monoclinic zirconia in #14, (V_O–Ca_Zr) defect complex, charge state -2, at the O site coordinated by 3 Zr at 2.05–2.16 Å by DFT (r2SCAN) (remark: the vacancy's electrons may be shared out unevenly) => Bader charge of one O atom 3.1 Å from the defect center -1.33 e, Bader charge of one O atom 3.3 Å from the defect center -1.37 e, Bader charge of one Zr atom 3.4 Å from the defect center 2.64 e, O Bader charge averaged over 2 atoms located 3.4 Å from the center of the defect -1.35 e, Bader charge of one O atom 3.5 Å from the defect center -1.32 e, O Bader charge averaged over 2 atoms located 3.6 Å from the center of the defect -1.35 e
SiO₂(101) (α-cristobalite, single SiOH: 4.9 nm⁻²), surface O atom (bonded to H and Si, and to Ga of the adsorbate; donating an H bond to O; 0.1 Å below the adsorbate-free surface's top heavy atom) beside the adsorbed product of the step O-GaEt2* → O-GaHEt* + CH2=CH2 (earlier: GaEt3 binds at O-H and loses Et as C2H6), θ = 0.61 nm⁻² by r2SCAN on r2SCAN+rVV10 geometries (remark: the product may have lower forms) => Bader charge on O in the ground state -1.46 e, Q_Bader of O (final state, incl. core-hole charge) -0.89 e